Q: What does r2SCAN+D4 give for AlO(OH) in Cmc21?
A: The polar well depth is 35.4 meV per atom and the barrier height ΔE for switching the polarization from +P to −P is 35.4 meV per atom.

Task: estimate the r2SCAN+rVV10, an upper bound result for Al4CrO5(OH)5 in Pnma.
Answer: polar well depth 0.0 meV per atom and barrier height ΔE for switching the polarization from +P to −P 0.0 meV per atom

Task: estimate the r2SCAN, an upper bound result for GeF3 in #2.
Answer: polar well depth 0.0 meV per atom and barrier height ΔE for switching the polarization from +P to −P 0.0 meV per atom

Task: estimate the optB86b-vdW, an upper bound result for Pm2GeBr2 in #166.
Answer: polar well depth 0.0 meV per atom and barrier height ΔE for switching the polarization from +P to −P 0.0 meV per atom

Task: estimate the r2SCAN+D4 result for Bi2Te3 in C2/m.
Answer: polar well depth 0.0 meV per atom and barrier height ΔE for switching the polarization from +P to −P 0.0 meV per atom

Q: What does r2SCAN+rVV10, an upper bound give for Cs2HAsO4·2H2O in #14?
A: The polar well depth is 0.0 meV per atom and the barrier height ΔE for switching the polarization from +P to −P is 0.0 meV per atom.

Task: estimate the r2SCAN, an upper bound result for SrCa2C3S in #4.
Answer: polar well depth 2.7 meV per atom and barrier height ΔE for switching the polarization from +P to −P 2.7 meV per atom